Ca2AuSb in P4/mmm, No. 123
functional: GGA-PBEsol
bulk elastic modulus: 51 GPa

RbBaF3 in R3c
functional: PET-MAD-S 1.6 (machine-learned potential)
bulk elastic modulus: 30 GPa

Fr2K3Cl5 in C2/m, No. 12
functional: GGA-PBEsol
bulk elastic modulus: 15 GPa

ZrVCu in Imma
functional: PET-OMat-S (machine-learned potential)
bulk elastic modulus: 116 GPa